Simulation summary

| compound | functional | remark | migration barrier of the pair of substitutional Si and a vacancy on Ru sites [eV] |
|---|---|---|---|
| Si diffusion in bulk Ru | DFT (PBEsol) | the same calculation in r2SCAN missed its lab check | 1.89 |